Simulation summary

When Fe2Co3Al (P-3m1) (transition: Curie) is calculated with r2SCAN linear response, Monte Carlo, the Curie temperature by linear response is 1912 K.